First-principles data

r²SCAN ΔSCF on r²SCAN+rVV10 geometries predicts that a C atom (in C9H24HfN3; bonded to 3 H and N; one of 3 alike) of the adsorbed product of the step Hf(NEtMe)4 → Hf(NEtMe)3* + NEtMe* on Al2O3(0001) (α phase, clean surface) (adsorbed at an areal density of 0.73/nm²) (remark: its lab check passed, but had no case like this; the product may have lower forms) has a C 1s binding energy (referenced to the vacuum level of the adsorbate-free surface, calibrated to one measured line) of 290.41 eV. LAK on r²SCAN geometries predicts that an O atom (bonded to 1 In, 1 Ga and 1 Zn; 3.02 Å from the defect) at an O vacancy holding one H (charge +1; as H on metal; the missing O was bonded to 1 In, 1 Ga and 1 Zn; nearest metals Ga at 1.7 Å, Zn at 2.1 Å, In at 2.1 Å, In at 3.6 Å and In at 3.8 Å) in amorphous In-Ga-Zn oxide (In:Ga:Zn = 2:1:1) (remark: such values missed their lab check; a learned potential made the glass) has a C_Q(¹⁷O) of 5.57 MHz.